Simulation summary

According to r2SCAN+rVV10, the reaction As(CH3)3(g) → As(CH3)2* + CH3* (dissociative adsorption; As(CH3)2 goes to the P atom and CH3 to the Ga atom) at two bonded surface atoms (bare Ga and bare P) on pristine GaP(110) (lateral cell size 1.25 nm²) has an equilibrium length of the product's newly created As-P bond of 2.35 Å and an equilibrium length of the product's newly created C-Ga bond of 1.97 Å. At the r2SCAN+rVV10 level, the reaction As(CH3)3(g) → As(CH3)2* + CH3* (dissociative adsorption; As(CH3)2 goes to the P atom and CH3 to the In atom) at two bonded surface atoms (bare In and bare P) on pristine InP(110) (lateral cell size 1.47 nm²) shows an equilibrium length of the product's newly created As-P bond of 2.34 Å and an equilibrium length of the product's newly created C-In bond of 2.17 Å.